HCOOH* → CHOH* + O* on ethylbenzene-precovered Ru(10-15) (1.8 molecules/nm²), 1.69 nm² cell, PhEt: ethylbenzene
functional: harmonic transition-state theory on rev-vdW-DF2
remark: this method missed its lab check on clean surfaces' barriers
log10 of the site-normalized backward rate constant in s⁻¹ at unit coverages, 300 °C: -0.6

cyclo[CH(SiI2)CHCHCHCH]* → cyclo[CH(SiI)CHCHCHCH]* + I* on Si/Ti-terminated Ti5Si3(0001)
functional: harmonic transition-state theory on r2SCAN+rVV10//rev-vdW-DF2
remark: the same calculation in rev-vdW-DF2 missed its lab check on barriers; run without spin, with rev-vdW-DF2's change with spin added; the program warned about an electronic state; the surface itself rearranges
log10 of the site-normalized backward rate constant in s⁻¹ at unit coverages, 300 °C: -9.3

SiH4* + Cl* → SiH3* + HCl* over Ir(111) at an Cl precoverage of 7.8 per nm², surface cell area 1.03 nm²
functional: harmonic transition-state theory on r2SCAN+rVV10//rev-vdW-DF2
remark: the same calculation in rev-vdW-DF2 missed its lab check on clean surfaces' barriers; a bond is so stretched that an adsorbate may be little more than its pieces; the layer rearranges into a higher form than its reference, and a lower one may exist; an adsorbed state may be short-lived; the search may have missed a lower arrangement of the layer; only an estimate, as no saddle converged
log10 of the site-normalized backward rate constant in s⁻¹ at unit coverages, 300 °C: 0.2

Si3H8* → SiH3SiHSiH3* + H* step on Si-terminated CoSi2(111) at a CO precoverage of 3.6 nm⁻², surface cell area 1.12 nm²
functional: harmonic transition-state theory on r2SCAN+rVV10//rev-vdW-DF2
remark: the same calculation in rev-vdW-DF2 missed its lab check on clean surfaces' barriers; an adsorbed state may be short-lived
log10 of the site-normalized backward rate constant in s⁻¹ at unit coverages, 300 °C: 1.9